First-principles data

H2/Ir(111); detailed balance with unit sticking on optB88-vdW//rev-vdW-DF2 (remark: the same calculation in rev-vdW-DF2 missed its lab check on binding energies); log10 of the desorption rate constant in s⁻¹ (200 °C) 11.0; log10 of the desorption rate constant in s⁻¹ (300 °C) 10.9; log10 of the desorption rate constant in s⁻¹ (400 °C) 10.9
LaCuAl3 intermetallic (I4mm), geometry optimized at the r²SCAN level; LAK + Boltzmann transport with a constant mean free path (remark: the same calculation in r2SCAN missed its lab check); ordinary weak-field Hall coefficient at 295 K (negative if electron-like) (field along a) 4.22 ×10⁻¹⁰ m³/C; ordinary weak-field Hall coefficient at 295 K (negative if electron-like) (field along c) 4.22 ×10⁻¹⁰ m³/C; ordinary weak-field Hall coefficient at 295 K (negative if electron-like) (averaged over directions) 4.22 ×10⁻¹⁰ m³/C
the gas-phase dissociative ionization e⁻ + AlCl3(AsH3) → AlCl2(AsH3)⁺ + Cl + 2 e⁻; CCSD(T)//ωB97X-D3(BJ) (remark: not checked against measurements); thermochemical threshold energy at 0 K 11.46 eV
gas-phase reaction Al(N(CH3)2)2(MeCp) → AlH(N(CH3)2)2 + cyclo[C(CH2)CHCHCHCH]; rev-vdW-DF2//PBE0-D3(BJ) (remark: not checked against measurements); reaction enthalpy at 298 K 148.6 kJ/mol
amorphous InGaZnO4 of low density (5.53 g/cm³), O atom (bonded to 1 In, 1 Ga and 2 Zn; 3.02 Å from the defect) at interstitial H (charge -1; as H on metal; nearest metals Zn at 1.8 Å, In at 1.9 Å, Zn at 2.5 Å, Ga at 2.8 Å and In at 3.1 Å); LAK on r2SCAN geometries (remark: such values missed their lab check; a learned potential made the glass; usually not the lowest form at this charge); quadrupole coupling C_Q of ¹⁷O -2.12 MHz
the aqueous oxidation of the Ge-Si bond of GeH2(OH)-SiH3 (a cluster model of SiGe) by HO2⁻, 3 further explicit waters, etchant at 1 mol/L, multistep oxidation; DLPNO-CCSD(T)/CBS//B3LYP-D4 plus ωB97M-V/SMD solvation (remark: this method missed its lab check; the change with temperature is unreliable; ωB97M-V's barriers for Ge and SiGe are far above those from measured etch rates); log10 of the Eyring rate per bond in s⁻¹ (80 °C, 1 mol/L of etchant) 5.9
pseudomorphic Ir on Pt(111); RPBE (remark: the same calculation in r2SCAN+rVV10 missed its lab check on wetting); energy per atom to add monolayer 1 from the unstrained bulk metal (negative if it wets) 0.58 eV; energy per atom to add monolayer 2 from the unstrained bulk metal -0.08 eV; energy per atom to add monolayer 3 from the unstrained bulk metal 0.01 eV; change in surface energy from the first monolayer, against the bulk metal 1.34 J/m²; binding energy per atom of the first monolayer against free atoms (positive if bound) 5.95 eV; energy per atom to bury the first monolayer under the substrate's top layer -0.40 eV
alpha-alumina (R-3c), Ge–vacancy complex (Ge_Al–V_Al), charge 0, spin 1, about C1 symmetry, nucleus: Al with 6 O at 1.79 to 2.04 Å, 1.94 Å from the atom with the most spin, mean of 2 alike; PBEsol on HSE06 geometries (remark: the ground state is unsure); quadrupole coupling eQVzz/h of ²⁷Al -2.11 MHz; net spin on the atom (in its Voronoi cell) -0.004 electrons
clean RuAl(110), Cl atom (bonded to B, and to Ru of the surface; one of 2 alike) of intact adsorbed BCl3, adsorbate coverage of 1.00 per nm²; r2SCAN on r2SCAN+rVV10 geometries (remark: at best metastable, as a reacted form is lower); Bader charge of Cl (ground state) -0.69 e; Bader charge of Cl (with the core hole, counting its charge) -0.15 e; adsorbate's gain of Bader electrons with the core hole (which overstates the charge transfer) 0.65
gas-phase dissociation Mo(MeCp)(CO)⁻ → Mo(CO) + MeCp⁻; ωB97M-V//ωB97X-D3(BJ) (remark: not checked against measurements; a ground state's spin is unsure); dissociation energy at 0 K 3.14 eV
reaction Ru(CH2CHCHCH2)(PhEt)* → Ru(CH2CHCHCH)(PhEt)* + H* on Ru(10-15), PhEt: ethylbenzene; RPBE//rev-vdW-DF2 (remark: this method puts whole depositions too far uphill); reaction energy (each species adsorbed separately) -1.20 eV
intermediate in the gas-phase formation of RhH(CO)2 and BH2Cl from RhCl(CO)2 and BH3 via ligand exchange, singlet spin state, old bonds retained alongside the new; ωB97M-V//ωB97X-D3(BJ) (remark: not checked against measurements); enthalpy at 298 K relative to the separated reactants -175.4 kJ/mol
pristine p(2×2)-reconstructed Si(100) with buckled dimers, N atom (bonded to 2 C and Zr) of intact adsorbed ZrCp(NMe2)3, adsorbate coverage of 0.85 per nm²; HSE06 ΔSCF on r2SCAN+rVV10 geometries (remark: its lab check passed, but had no case like this; partly dissociated, with a bond stretched by over 18%); core-level N 1s binding energy (from the vacuum level of the adsorbate-free surface, calibrated to one measured line) 403.19 eV
gas-phase dissociation RhCp(CO)(py) → Rh(CO)(py) + Cp, py: pyridine; B2GP-PLYP-D3(BJ)//ωB97X-D3(BJ) (remark: not checked against measurements); bond dissociation energy at 0 K 3.23 eV
ferroelectric Pca2_1 Hf0.5Zr0.5O2(001) film sandwiched between Ti-terminated TiN(111) electrodes under short-circuit conditions, 8 cation planes thick, ordered alloy, rock-salt TiN strained to fit the film, abrupt single-domain model, polarization counted from cubic fluorite, with 1 O removed for each outermost cation at its top interface, polarized away from the top interface, at the interface that the polarization points toward; r2SCAN+rVV10 (remark: not checked against measurements; the film became distorted at an interface; the film reconstructed here); distance from the film's outermost cations to the electrode's first plane 2.64 Å; buckling of the electrode's first plane 0.19 Å; Bader charge of the nearer half of the electrode 5.87 e/nm²; mean Bader charge of the film's outermost O -1.41 e; greatest height of the film's O beyond its outermost cations 1.54 Å
MgO (magnesium oxide), Fe replacing Mg (Fe_Mg), minimum-energy configuration at every charge state; HSE06 hybrid DFT (remark: the supercell may bias an open shell's anisotropy; not checked against measurements); slope of the formation energy with tensile biaxial strain in the (001) plane (charge -1, Fermi level at the valence band top) -71 meV/%; slope of the formation energy with tensile strain under uniaxial stress along [110] (charge -1, Fermi level at the valence band top) -34 meV/%